DFT results

r²SCAN predicts that MnRh3Al4 (No. 123) has a net magnetic moment μ of 0.31 μB/atom. PBEsol+D3 predicts that a (100)-oriented CdIn2GeAs4 surface (No. 121) (15.1 Å thick layer) (remark: doubtful: it includes the strain energy of another functional's geometry) has a γ_surf of 1.15 J/m². SG4 gives YSc3Sb3Te (No. 38) (remark: doubtful: it includes the strain energy of another functional's geometry) an E_f of -1.08 eV per atom. r²SCAN+rVV10 gives a N-on-C substitution in V3AlC2 (No. 194) (sublattice concentration 1/16) an average DOS within approximately ±0.4 eV of the Fermi level of 0.485 states/eV per atom. HSE12s gives Rh2ZnSn4 (No. 166) a calculated electronic band gap of 0.00 eV. HSEsol gives an Au-on-Co substitution in HfCo2Ga (No. 123) (sublattice concentration 1/16) (remark: doubtful: the average over energy may be far from the value at the Fermi level itself, and can even change the other way) an average DOS within approximately ±0.4 eV of the Fermi level of 0.356 states/eV per atom. PBEsol+D3(BJ) predicts that a (100)-oriented GaAs surface (No. 136) (6.9 Å thick layer) (remark: doubtful: it includes the strain energy of another functional's geometry) has a γ_surf of 0.68 J/m². In the lab, GaAs (zinc-blende, F-43m) shows a surface energy of 0.86 J/m² ((110) face). HSE12 predicts that a (10-10)-oriented CsIBr2 surface (No. 166) (3.7 Å thick layer) (remark: doubtful: a label or description may not fit the structure that was computed) has a calculated electronic band gap of 4.06 eV.